{"compound": "Ca2SbTaO6", "space_group": "I4/m", "system": "P = 4 GPa", "method": "GGA-PBE", "hole eff. mass (directional harmonic avg.) [m0]": 0.375}
{"compound": "ferroelectric orthorhombic hafnium(IV) oxide", "system": "+3% (001) biaxial strain, out-of-plane dimension fixed", "method": "SCAN", "hole eff. mass (directional harmonic avg.) [m0]": 2.168, "E_strained − E_unstrained [meV per atom]": 26.61, "half-trace of the in-plane stress tensor (compression negative) [GPa]": 11.24}
{"compound": "SiO2 (silicon(IV) oxide)", "space_group": "P1", "system": "+2% (001) biaxial strain, out-of-plane dimension fixed", "method": "GGA-PBEsol", "remark": "doubtful", "hole eff. mass (directional harmonic avg.) [m0]": 4.445}
{"compound": "ordered Si0.5Ge0.5", "space_group": "P-3m1", "system": "uniaxial [0001] strain of -1.5%", "method": "WC", "hole eff. mass (directional harmonic avg.) [m0]": 0.177}
{"compound": "RbCs2I3", "space_group": "I4/mmm", "method": "WC", "hole eff. mass (directional harmonic avg.) [m0]": 1.188}
{"compound": "TiSi5C6", "space_group": "P3m1", "method": "GFN1-xTB (tight binding)", "hole eff. mass (directional harmonic avg.) [m0]": 1.309}
{"compound": "Y4Sb2S3", "space_group": "P-43m", "method": "LAK", "remark": "doubtful: the gap is so narrow that the bands may be inverted", "hole eff. mass (directional harmonic avg.) [m0]": 0.142}
{"compound": "ordered Hf0.75Zr0.25O2", "space_group": "Amm2", "method": "GGA-PBEsol", "remark": "doubtful", "hole eff. mass (directional harmonic avg.) [m0]": 1.174}
{"compound": "ordered Si1.5Ge1.5N4", "space_group": "R3", "method": "PBE+D3(BJ)", "remark": "doubtful", "hole eff. mass (directional harmonic avg.) [m0]": 1.530}
{"compound": "CsLuC2O6", "space_group": "C2/c", "method": "GGA-PBEsol", "remark": "doubtful", "hole eff. mass (directional harmonic avg.) [m0]": 2.595}
{"compound": "ZrAl2PbO6", "space_group": "P4/mmm", "system": "lattice fixed to that of BaAl2ZrO6", "method": "r²SCAN", "remark": "doubtful", "hole eff. mass (directional harmonic avg.) [m0]": 0.738}
{"compound": "Pb2ScNbO6 (PSN)", "space_group": "Amm2", "method": "r²SCAN", "hole eff. mass (directional harmonic avg.) [m0]": 0.592}
{"compound": "MgCu2O4", "space_group": "I41/a", "method": "revPBE+D3(BJ)", "hole eff. mass (directional harmonic avg.) [m0]": 2.885}
{"compound": "ordered Ta0.5Nb0.5BiO5", "space_group": "Pm", "system": "lattice fixed to that of TaNbV2O10", "method": "GGA-PBEsol", "hole eff. mass (directional harmonic avg.) [m0]": 3.398}
{"compound": "8H-zinc monosulfide", "space_group": "P63mc", "method": "r²SCAN", "hole eff. mass (directional harmonic avg.) [m0]": 0.440, "experiment": "ZnS (wurtzite, P63mc): hole mass = 0.6 m_e"}
{"compound": "Ruddlesden-Popper Sr2SnO4", "space_group": "I4/mmm", "method": "PBEsol+D3", "hole eff. mass (directional harmonic avg.) [m0]": 1.323}
{"compound": "InGa2N3", "space_group": "Cm", "method": "GLLB-SC", "remark": "doubtful", "hole eff. mass (directional harmonic avg.) [m0]": 0.352}
{"compound": "Sn2HfSiO8", "space_group": "Pmmm", "system": "+2% biaxial strain parallel to (001)", "method": "r²SCAN", "hole eff. mass (directional harmonic avg.) [m0]": 2.038, "E_strained − E_unstrained [meV per atom]": 16.27, "half-trace of the in-plane stress tensor (compression negative) [GPa]": 11.54}
{"compound": "InAlO3", "space_group": "Imma", "method": "AM05", "remark": "doubtful", "hole eff. mass (directional harmonic avg.) [m0]": 1.651}
{"compound": "ScGaAlN3", "space_group": "I4mm", "system": "-3% biaxial strain in the (001) plane, other dimensions held", "method": "revPBE", "hole eff. mass (directional harmonic avg.) [m0]": 0.313, "E_strained − E_unstrained [meV per atom]": 31.00, "half-trace of the in-plane stress tensor (compression negative) [GPa]": -17.04}
{"compound": "CsBaI3", "space_group": "Pm-3m", "method": "GGA-PBEsol", "remark": "doubtful", "hole eff. mass (directional harmonic avg.) [m0]": 1.622}
{"compound": "CdZn3S4", "space_group": "P3m1", "system": "-1% biaxial strain in the (0001) plane", "method": "PW91", "hole eff. mass (directional harmonic avg.) [m0]": 0.487}
{"compound": "Al2YLaO6", "space_group": "I-42m", "system": "+1.6% biaxial strain parallel to (001)", "method": "GGA-PBEsol", "remark": "doubtful", "hole eff. mass (directional harmonic avg.) [m0]": 2.286}
{"compound": "ordered Sn0.0625Si0.4375Ge0.5", "space_group": "Cm", "system": "-1.2% biaxial strain parallel to (100)", "method": "LDA", "remark": "doubtful: the gap is so narrow that the bands may be inverted", "hole eff. mass (directional harmonic avg.) [m0]": 0.131}